{"formula": "acetone adsorbed on Mo(110), with half a layer of O in threefold hollows (2×1)", "case": "coverage 0.89 per nm², intact", "xc": "rev-vdW-DF2", "length of the shortest adsorbate-to-surface O-Mo bond [Å]": 2.18}
{"formula": "layered hexagonal GaN doped with 16.7 cat% Sc, held flat", "case": "clamped to the wurtzite phase's (0001) plane at +2% biaxial strain, one quasi-random Ga40Sc8N48 cell", "xc": "r²SCAN", "remark": "not checked against measurements", "energy relative to the wz film [meV per formula unit]": 350.0}
{"formula": "wurtzite-type Al0.75Sc0.25N with magnesium substituted on 4.17% and silicon on 4.17% of the cation sites", "case": "stress-free, one quasi-random Al32Sc12Si2Mg2N48 cell", "xc": "GGA-PBEsol", "√(C33^D/ρ) [km/s]": 8.96}
{"formula": "SiCl4/Ir(111)", "xc": "rev-vdW-DF2", "remark": "this method missed its lab check on binding energies", "adsorption Gibbs free energy ΔG_ads(T, p) at T = 200 °C and p = 10 Pa, harmonic approximation [eV]": 0.70, "adsorption Gibbs free energy ΔG_ads(T, p) at T = 300 °C and p = 10 Pa, harmonic approximation [eV]": 0.93, "adsorption Gibbs free energy ΔG_ads(T, p) at T = 400 °C and p = 10 Pa, harmonic approximation [eV]": 1.15}
{"formula": "gas-phase dissociative electron attachment e⁻ + RhMeF → RhF⁻ + CH3", "xc": "B2GP-PLYP-D3(BJ)//ωB97X-D3(BJ)", "remark": "not checked against measurements; a ground state's spin is unsure", "Eth (thermochemical, 0 K) [eV]": 0.93}
{"formula": "amorphous InGaZnO4 with a low mass density of 4.75 g cm⁻³", "case": "O atom (bonded to 1 In and 2 Zn at 1.86 to 2.12 Å), defect-free, quenched sample 1", "xc": "r2SCAN with semicore states", "remark": "such values missed their lab check; a learned potential made the glass", "¹⁷O quadrupole coupling C_Q (eQV_zz/h) [MHz]": 5.88}
{"formula": "clean (-111)-oriented monoclinic HfO2 surface", "case": "surface Hf atom (bonded to 6 O, and to F of the adsorbate; 1.3 Å below the adsorbate-free surface's top heavy atom; one of 2 alike) beside intact adsorbed WF6, coverage 0.76 per nm²", "xc": "PBEsol ΔSCF on r2SCAN+rVV10 geometries", "remark": "its lab check passed, but had no case like this; its calibration, in a metal, may not carry over; at best metastable, as a reacted form is lower; less sure for a transition metal in a compound", "Hf 4f7/2 XPS binding energy referred to the vacuum level of the surface before adsorption and calibrated to a single measured peak [eV]": 21.38}
{"formula": "diamond cubic Si", "case": "defect pair of Bi at a substitutional site and an interstitial N atom, charge 0, Cs symmetry, local vibrational mode: the 3rd highest of 3, mostly of atoms other than the defect's N", "xc": "PBEsol at r2SCAN's lattice", "harmonic wavenumber for a supercell of 64 lattice sites with single-k-point sampling [1/cm]": 566}
{"formula": "gaseous BCl2(NHMe)⁺", "case": "doublet, cation of: dichloro(methylamino)borane", "xc": "ωB97X-D3(BJ)", "vibrational zero-point energy [eV]": 1.637}
{"formula": "Ru(CH2CHCHCH2)(PhEt) adsorbed on Ru(0001) precovered with 7.5 H per nm²", "case": "1.59 nm² cell, PhEt: ethylbenzene", "xc": "rev-vdW-DF2", "q_ads (Bader) [e]": -0.29, "ΔΦ (after minus before adsorption) [eV]": -1.19, "upper end of the adsorbate's harmonic vibrational spectrum [1/cm]": 3101}
{"formula": "amorphous SiO2 with 4.1 OH per nm²", "case": "tricarbonyl(1,3-cyclohexadiene)ruthenium adsorbed on a full inhibitor layer of trimethoxy(propyl)silane (bound by Si(nPr)(OMe)3 + H* → SiC5H13O2* + CH4O; 2.8 per nm²), less one molecule per cell,, 1.45 nm² cell", "xc": "transition-state theory on optB88-vdW//r2SCAN+rVV10", "remark": "not checked against measurements; one patch of a glass that a learned potential made; the slab has a lower form; with estimated vibrations", "Arrhenius activation energy Ea,des for desorption of the intact molecule, T = 250 °C [eV]": 0.86, "log10 k_des (k_des in s⁻¹) for desorption of the intact molecule at 150 °C": 7.8, "log10 k_des (k_des in s⁻¹) for desorption of the intact molecule at 250 °C": 9.7, "log10 k_des (k_des in s⁻¹) for desorption of the intact molecule at 350 °C": 11.1}
{"formula": "Ga-Zn-O in the amorphous phase (Ga:Zn at. ratio 1:1)", "case": "Ga atom (neighbours O at 1.86, 1.87, 1.87 and 1.88 Å; nearest metal Ga at 2.84 Å; 4.26 Å from the defect) at an O vacancy (charge +1; the missing O was bonded to 2 Ga and 2 Zn; nearest metals Zn at 1.9 Å, Ga at 2.0 Å, Ga at 2.5 Å, Zn at 2.6 Å and Zn at 3.1 Å)", "xc": "HSE06 on r2SCAN geometries", "remark": "a learned potential made the glass; this form is never the stable one in HSE06", "integrated s spin density within the atom's PAW sphere [electrons]": 0.004, "p-projected spin density integrated over the atomic PAW sphere [electrons]": 0.005, "d-projected spin population within the atomic PAW sphere [electrons]": 0.001}